DFT results

| crystal | system | theory | remark | lower end of the Ru–Ru bond-length range [Å] | longest Ru–Ru bond length [Å] | d(Ru–Ga_ads) [Å] |
|---|---|---|---|---|---|---|
| bare (0001)-oriented ruthenium surface | surface Ru atom (bonded to 9 Ru, and to Ga of the adsorbate; level with the adsorbate-free surface's top heavy atom; one of 3 alike) beside the adsorbed product of the step GaMe3 → GaMe2* + Me*, coverage 0.99 per nm² | r2SCAN+rVV10 | the product may have lower forms | 2.58 | 2.74 | 2.57 |